HSE06 on r2SCAN geometries predicts that a Zn atom (bonded to 3 O; 2.83 Å from the defect) at an O vacancy (charge +2; the missing O was bonded to 1 In and 2 Zn; nearest metals In at 2.3 Å, Zn at 2.5 Å, Zn at 2.8 Å, Ga at 3.2 Å and Ga at 3.4 Å) in underdense amorphous InGaZnO₄ of density 4.75 g/cm³ (remark: such values missed their lab check; a learned potential made the glass; the sign means little, as η is near 1) has a nuclear quadrupole coupling constant C_Q of ⁶⁷Zn of 46.2 MHz.